CsBrF4 (space group Immm)
functional: r2SCAN
field gradient Vzz (Cs): -3.71 ×10²¹ V/m²
field gradient's asymmetry (Cs): 0.32
quadrupole coupling size (Cs): 0.307 MHz
highest NQR line (Cs): 0.065 MHz

In2CrF5 (space group C2/m)
functional: r2SCAN+U+rVV10
field gradient Vzz (In): 3.64 ×10²¹ V/m²
field gradient's asymmetry (In): 0.98
quadrupole coupling size (In): 67.9 MHz
highest NQR line (In): 10.4 MHz
field gradient Vzz (Cr): 3.57 ×10²¹ V/m²
field gradient's asymmetry (Cr): 0.29